Computed values

crystal; symmetry; system; method; remark; result
cubic Y2O3; Ia-3, cubic; germanium–silicon defect pair (Ge_Y–Si_Y), charge +1, spin 1/2, on the Y site with 6 O at a mean 2.28 Å and the Y site with 6 O at a mean 2.28 Å, about C1 symmetry; hybrid DFT (HSE06); this charge is never the stable one; "net spin on all the Ge atoms 0.50 electrons; net spin on all the O atoms 0.47 electrons; net spin on all the Si atoms 0.00 electrons; net spin on all the Y atoms 0.03 electrons"
tetragonal GeO2; -; silicon–vacancy defect pair (Si_Ge–V_Ge), charge -3, spin 1/2, about C1 symmetry; r²SCAN on HSE06 geometries; -; "net spin on all the Ge atoms -0.01 electrons; net spin on all the O atoms 1.02 electrons; net spin on all the Si atoms -0.01 electrons"